* Ag5Pt5Sr2 in Pmmm, No. 47: DFT (r2SCAN) density of states within about 0.4 eV of the Fermi energy 0.344 states/eV per atom
* Co6NbTi in Fm-3m, No. 225, neutral hydrogen interstitial defect (H(i)), 32-site supercell: DFT-PBEsol density of states within about 0.4 eV of the Fermi energy 1.157 states/eV per atom
* InMgPt2 in I4/mmm, No. 139: hybrid DFT (HSE06) density of states within about 0.4 eV of the Fermi energy 0.226 states/eV per atom
* Gd2BiO2 in I4/mmm, Ta substituting for Gd, 25% Ta: DFT-PBEsol density of states within about 0.4 eV of the Fermi energy 0.757 states/eV per atom, near-EF spin polarization -54.29 %, M_tot per cell 20.84 μ_B, max. atomic spin moment ms 6.806 μ_B
* Mg2Pt3Ga2 in R-3m, neutral Ga interstitial, 28-atom cell: DFT (r2SCAN) density of states within about 0.4 eV of the Fermi energy 0.200 states/eV per atom
* cubic perovskite BaNbO3, chlorine substitutional on oxygen (Cl(O)), substituted fraction x = 1/24: DFT (LDA) (remark: doubtful) density of states within about 0.4 eV of the Fermi energy 0.287 states/eV per atom
* NbTa15 in Cmmm, No. 65, molybdenum substitutional on tantalum (Mo(Ta)) (site 2 of 7), substituted fraction x = 1/45: hybrid DFT (HSE06) density of states within about 0.4 eV of the Fermi energy 1.057 states/eV per atom
* PdZn7 in Fm-3m, No. 225, magnesium substitutional on zinc (Mg(Zn)) (next to 12 Zn), substituted fraction x = 1/28: hybrid DFT (HSE06) density of states within about 0.4 eV of the Fermi energy 0.218 states/eV per atom
* Al9BaNi2 in P6/mmm, No. 191, copper substitutional on nickel (Cu(Ni)), substituted fraction x = 1/4: LAK density of states within about 0.4 eV of the Fermi energy 0.344 states/eV per atom
* Mo4Ti in R-3m, No. 166, scandium substitutional on titanium (Sc(Ti)), substituted fraction x = 1/7: rMS-RPBEl density of states within about 0.4 eV of the Fermi energy 0.604 states/eV per atom
* Cu2MgO3 in Pmmn, No. 59, fluorine substitutional on oxygen (F(O)) (4-fold site), substituted fraction x = 1/24: HISS (remark: doubtful: the cell isn't fully relaxed) density of states within about 0.4 eV of the Fermi energy 0.202 states/eV per atom
* CrRh3 in Pm-3m, No. 221: r2SCAN+rVV10 density of states within about 0.4 eV of the Fermi energy 0.993 states/eV per atom, near-EF spin polarization 23.08 %, max. atomic spin moment ms 2.729 μ_B
* FeMg2Rh4Zr in P4/mmm, No. 123, tin substitutional on magnesium (Sn(Mg)) (site 1 of 2), substituted fraction x = 1/8: r2SCAN+rVV10 density of states within about 0.4 eV of the Fermi energy 0.256 states/eV per atom, near-EF spin polarization -6.95 %, M_tot per cell 17.99 μ_B, max. atomic spin moment ms 3.535 μ_B
* Si2C (disilicon carbide) in I41/amd, No. 141: DFT (LDA) density of states within about 0.4 eV of the Fermi energy 0.225 states/eV per atom
* MoSi in P4/nmm, No. 129: SG4 density of states within about 0.4 eV of the Fermi energy 0.363 states/eV per atom
* HfNi2Rh in P4/mmm, No. 123: optPBE-vdW density of states within about 0.4 eV of the Fermi energy 0.855 states/eV per atom, near-EF spin polarization -9.36 %, max. atomic spin moment ms 0.123 μ_B
* Hf3InN in Cmcm, No. 63, tin substitutional on indium (Sn(In)), substituted fraction x = 1/6: DFT-PBEsol density of states within about 0.4 eV of the Fermi energy 0.487 states/eV per atom
* ScCu2Al in Fm-3m: DFT-PBEsol density of states within about 0.4 eV of the Fermi energy 0.395 states/eV per atom
* C3NbW2 in P-6m2, No. 187, boron substitutional on carbon (B(C)) (next to 6 W), substituted fraction x = 1/12: hybrid DFT (HSE06) density of states within about 0.4 eV of the Fermi energy 0.347 states/eV per atom
* T′-La438, chromium substitutional on nickel (Cr(Ni)) (site 1 of 2), substituted fraction x = 1/6: BEEF-vdW density of states within about 0.4 eV of the Fermi energy 0.182 states/eV per atom, near-EF spin polarization -7.13 %, M_tot per cell 6.65 μ_B
* InNi4Zr in F-43m, No. 216, tin substitutional on indium (Sn(In)), 25% Sn-doped: DFT (LDA) density of states within about 0.4 eV of the Fermi energy 0.870 states/eV per atom
* Al2HfIr in Cmcm, No. 63, gold substitutional on iridium (Au(Ir)), substituted fraction x = 1/8: hybrid DFT (HSE06) density of states within about 0.4 eV of the Fermi energy 0.277 states/eV per atom
* B3Ru2 in P63/mmc, No. 194, bromine substitutional on boron (Br(B)) (6-fold site), substituted fraction x = 1/24: DFT-PBEsol density of states within about 0.4 eV of the Fermi energy 0.378 states/eV per atom
* Ti3Pt in Pm-3n, Mo substituting for Ti, 1 in 24: DFT (r2SCAN) density of states within about 0.4 eV of the Fermi energy 1.082 states/eV per atom
* C3Hf5Sn2 in C2/m, No. 12: DFT (r2SCAN) density of states within about 0.4 eV of the Fermi energy 0.261 states/eV per atom
* ThSi2-type yttrium disilicide in I41/amd, No. 141, titanium substitutional on yttrium (Ti(Y)), substituted fraction x = 1/10: AM05 density of states within about 0.4 eV of the Fermi energy 0.469 states/eV per atom
* V6IrGe in Pm-3: rev-vdW-DF2 density of states within about 0.4 eV of the Fermi energy 1.038 states/eV per atom
* CrMoNb in Imma, No. 74: DFT (r2SCAN) density of states within about 0.4 eV of the Fermi energy 1.046 states/eV per atom, mixing enthalpy with respect to Fd-3m NbCr2 and Fd-3m NbMo2 28.43 meV per atom
* CaNb2O6Sr in I-42m, No. 121, magnesium substitutional on calcium (Mg(Ca)), substituted fraction x = 1/4: hybrid DFT (HSE06) density of states within about 0.4 eV of the Fermi energy 0.252 states/eV per atom
* BHf4N3 in Pm-3m, No. 221, neutral boron vacancy defect (Vac(B)), 32-site supercell: SG4 density of states within about 0.4 eV of the Fermi energy 0.278 states/eV per atom
* NbPtS3Se in Pm, No. 6: r2SCAN+D3(BJ) density of states within about 0.4 eV of the Fermi energy 0.392 states/eV per atom, Voigt–Reuss–Hill shear modulus 31.33 GPa, E_VRH 76.23 GPa, Poisson's ratio (Voigt–Reuss–Hill average) 0.217
* BaFeNiO8P2 in R3, No. 146: GAM density of states within about 0.4 eV of the Fermi energy 0.469 states/eV per atom, near-EF spin polarization -100 %, max. atomic spin moment ms 3.752 μ_B